Calculated properties

praseodymium holmium sulfide (PrHo3S6) (space group P2_1/m), Mn-on-Ho substitution, site 2e at 0.16 0.25 0.59, in the growth that favours it most
functional: r2SCAN with HSE06 band edges
defect formation energy at mid-gap: 0.57 eV

barium yttrium copper selenide (BaYCuSe3) (space group Cmcm)
functional: GW (G0W0 from r2SCAN)
calculated bandgap energy: 2.13 eV

Ga(010) on LiTaO3(11−20) (lithium niobate structure)
functional: r2SCAN+rVV10 with HSE06 band edges
electron Schottky barrier: 0.97 eV

VFe4AlSi2 (space group R-3m), electrons
functional: HSE06+SOC
maximum power factor per unit relaxation time (PF/τ) at 300 K: 21 ×10¹⁰ W/(m K² s)
maximum power factor per unit relaxation time (PF/τ) at 600 K: 37 ×10¹⁰ W/(m K² s)
maximum power factor per unit relaxation time (PF/τ) at 900 K: 40 ×10¹⁰ W/(m K² s)

CsHSi2O5 (space group Pnma), free holes
functional: r2SCAN+SOC
remark: The holes are so heavy that they may hop rather than move in bands, which the calculation assumes
maximum power factor per unit relaxation time (PF/τ) at 600 K: 8.7 ×10¹⁰ W/(m K² s)
maximum power factor per unit relaxation time (PF/τ) at 900 K: 8.6 ×10¹⁰ W/(m K² s)

titanium iron silicide (TiFe4Si3) (space group P4/mmm), free holes
functional: HSE06+SOC
thermopower at 900 K for a doping level of 1e+21 cm⁻³: 105 μV K⁻¹

lanthanum palladium germanide (La3PdGe3) (space group Imm2)
functional: DFT-r2SCAN
nearest-neighbour Pd–Ge distance: 2.44 Å
distance between nearest germanium atoms: 2.65 Å
nearest-neighbour La–Pd distance: 3.12 Å
nearest-neighbour La–Ge distance: 3.16 Å

Zr3VTe8 (space group C2/m)
functional: r2SCAN+rVV10
V-site V_zz: -5.60 ×10²¹ V/m²
EFG asymmetry parameter η at the V site: 0.49
size of the V NMR quadrupolar coupling C_Q: 7.04 MHz
highest-frequency V NQR line: 1.47 MHz

indium aluminum nitride (InAlN2) (space group I-42d), O-on-N substitution, in equilibrium with the phases into which the crystal would decompose
functional: r2SCAN with HSE06 band edges
remark: further charges may be stable
defect formation energy at mid-gap: -0.24 eV

intermetallic Cr3Pt5 (space group Cmmm)
functional: r2SCAN+SOC
magnetocrystalline anisotropy energy per unit volume: 3.20 MJ/m³
MCA energy: 0.78 meV per magnetic atom
magnetic anisotropy field H_K: 26 T
hardness parameter κ: 6.36
BH_max limit: 20 kJ/m³

lead manganese iridium oxide (PbMnIrO6) (space group P-31c)
functional: r2SCAN+SOC
Mn orbital magnetic moment (spin quantization axis along c): -0.026 μB
Ir orbital magnetic moment (spin quantization axis along c): -0.028 μB
O orbital magnetic moment (spin quantization axis along c): 0.014 μB
μ_orb of Ir (spins ∥ [1 −1 0]): 0.013 μB
μ_orb of O (spins ∥ [1 −1 0]): 0.009 μB

intermetallic Ti4FeRh3 (space group P4/mmm)
functional: r2SCAN+SOC
magnetocrystalline anisotropy energy per unit volume: -0.050 MJ/m³
MCA energy: -0.036 meV per magnetic atom

intermetallic Ti5VAu2 (space group P-4m2)
functional: DFT-r2SCAN
Au-site V_zz: 3.79 ×10²¹ V/m²
EFG asymmetry parameter η at the Au site: 0.33

Bi2O2Te(101) [I4/mmm]/LuTaO4(010) [P2/c] interface
functional: r2SCAN+rVV10 with HSE06 band edges
ΔE_c (Bi2O2Te relative to LuTaO4): -1.15 eV

intermetallic La3Mg2Pt3 (space group P6_3/mcm)
functional: DFT-r2SCAN
Pt-site V_zz: 29.2 ×10²¹ V/m²
EFG asymmetry parameter η at the Pt site: 0.10

CdSi(As1−xPx)2 (x = 0.375) (space group I-42d), statistically disordered mixed crystal
functional: DFT-HSE06
calculated band gap bowing parameter: 0.27 eV

monticellite (calcium magnesium orthosilicate) (space group Pnma), neutral Ca vacancy defect, Ca-rich
functional: DFT-r2SCAN
remark: ends as Mg on Ca's site beside a vacancy of Mg
formation energy: 11.02 eV

half-Heusler DyPtSb, Dy vacancy defect
functional: DFT-HSE06
remark: 4f levels left out
acceptor ionization energy (0/−1): 0.01 eV
(0/−1) acceptor level below the conduction band: 0.76 eV
(−1/−2) double acceptor level above the valence band: 0.05 eV
(−1/−2) double acceptor level below the conduction band: 0.73 eV
(−2/−3) triple acceptor level above the valence band: 0.10 eV
(−2/−3) triple acceptor level below the conduction band: 0.67 eV

silver manganese sulfide (Ag3MnS4) (space group I-42m)
functional: r2SCAN+SOC
Mn orbital magnetic moment (spin quantization axis along c): -0.004 μB
m_orb(Mn) for M ∥ a: -0.002 μB

Sr2BN2Br (space group R-3m), at 600 K
functional: DFT-r2SCAN
phonon thermal conductivity (κ_ph): 2.8 W/(m·K)
k_L (no isotope scattering): 2.9 W/(m·K)
lattice thermal conductivity κ_L for 100 nm grains: 2.4 W/(m·K)
lattice heat diffusivity: 1.6 mm²/s
heat-capacity-weighted anharmonic linewidth (% of frequency): 3.1

potassium copper zirconium sulfide (KCuZrS3) (space group Cmcm)
functional: r2SCAN+SOC
remark: The undoped crystal's own electrons and holes change the coefficient by 10 μV/K or more up to 10¹⁹ per cm³ at 900 K, and the second set's often at heavier doping and lower temperature too. Those values hang on the gap, and on giving electrons and holes the same relaxation time. r2SCAN usually makes a gap too narrow. HSE06 gives these bands a gap of 1.49 eV
Seebeck coefficient at zero doping and T = 900 K: 3 μV K⁻¹

2H-tungsten disulfide (space group P6_3/mmc), K interstitial, in the growth that favours it most
functional: r2SCAN+rVV10 with HSE06 band edges
formation energy at the VBM for charge state +1: 1.72 eV
formation energy at the VBM for charge state 0: 3.22 eV

ZrMoCr4 (space group F-43m)
functional: r2SCAN+SOC
Cr orbital magnetic moment (spin quantization axis along b): -0.016 μB

CuC2NH2Br (space group P-1)
functional: HSE06+SOC
n_i at 900 K: 2.1e+15 cm^-3